DFT results

Calculations on the (10-12) surface plane of Ca5CuPb3 (space group P63/mcm, No. 193) with PBEsol yield a work function of 3.3 eV.

Calculations on the (010) surface of Hf3SiC (space group Cmcm) with r²SCAN yield a work function of 4.8 eV.

With r²SCAN, we obtain for the (10-10) surface plane of Mn3Sn2Ge (space group P6/mmm, No. 191) a work function of 4.4 eV.

With r²SCAN, we obtain for the (151) surface plane of Mg5Cd6 (space group Cmmm, No. 65) a work function of 3.9 eV.

Calculations on the (110) surface plane of Mg3NiRh2 (space group Cmmm, No. 65) (NM calculation) with PBEsol yield a work function of 4.0 eV.

Calculations on the (112) surface plane of LaHfPd6 (space group P4/mmm, No. 123) with r²SCAN yield a work function of 4.0 eV.

With r²SCAN, we obtain for the (12-32) surface plane of SrRh12B6 (space group R-3m, No. 166) a work function of 4.3 eV.

With r²SCAN, we obtain for the (001) surface plane of Mo3N2 (space group C2/m, No. 12) a work function of 5.4 eV.